Calculated properties

We ran r²SCAN+U+rVV10 on the CoO2 (001) surface [C2/m] (O termination above Co) and found that its specific surface energy is 0.20 J/m².

When the SrGeO3 (001) surface [P21/c] (SrO termination above O) is calculated with r2SCAN, the specific surface energy is 0.64 J/m².

When the Y5Ge6 (010) surface [Cmmm] (half a plane of Y termination above Ge) is calculated with r2SCAN, the specific surface energy is 0.79 J/m².

We ran r²SCAN+U on the 2H-NiBaO3 (20-21) surface (half a plane of Ni termination above O) and found that its specific surface energy is 1.43 J/m².

We ran r²SCAN+rVV10 on the ScBiS3 (001) surface [P21/m] (S termination above Bi) and found that its specific surface energy is 0.37 J/m².

We ran r2SCAN on the (11-20) surface of Ca4PdO6 [R-3c] (ending in Ca2O2 over Ca) and found that its specific surface energy is 1.00 J/m².

We ran r²SCAN+rVV10 on the Tl2CS3 (001) surface [C2/c] (S termination above Tl) and found that its specific surface energy is 0.38 J/m².

When the (111) surface of L12 Ni3Ge [Pm-3m] (ending in Ni3Ge over Ni3Ge) is calculated with r2SCAN, the specific surface energy is 1.81 J/m².